Calculated properties

free pair of neutral cadmium and rhenium atoms, lowest electronic state identified by scalar-relativistic r2SCAN → highest occupied molecular orbital (HOMO) energy at r = 0.4 Å -5.02 eV, highest occupied molecular orbital (HOMO) energy at r = 0.45 Å -4.94 eV, highest occupied molecular orbital (HOMO) energy at r = 0.5 Å -4.83 eV, highest occupied molecular orbital (HOMO) energy at r = 0.6 Å -5.17 eV, highest occupied molecular orbital (HOMO) energy at r = 0.7 Å -4.87 eV, highest occupied molecular orbital (HOMO) energy at r = 0.8 Å -4.75 eV